Simulation summary

rev-vdW-DF2//r2SCAN+rVV10 gives the etch step (*Si)2(*SiH)SiCl + Cl2(g) → (*Si)2SiCl2 + *SiHCl (Cl2 breaking the Si-Si dimer bond) on Si(100)-(2×1), with one H on each dimer atom (1.18 nm² cell) (remark: r2SCAN+rVV10 missed its lab check on barriers; a lower path may exist) an energy barrier from the adsorbed state of 0.31 eV, an E_TS − E_separated reactants of 0.03 eV, an energy barrier for the back reaction of 3.16 eV and an overall barrier height, max(E_j − E_i) for state j after state i of 0.31 eV.

rev-vdW-DF2//r2SCAN+rVV10 predicts that the reaction O-H* + benzaldehyde → O-(benzaldehyde·H)* on amorphous SiO2 with 4.1 OH per nm² (1.45 nm² cell) (remark: r2SCAN+rVV10 missed its lab check on barriers; one patch of a glass that a learned potential made; the slab has a lower form) has a reaction barrier from the adsorbed state of 1.34 eV and an energy of the transition state with respect to the separated reactants of 0.07 eV.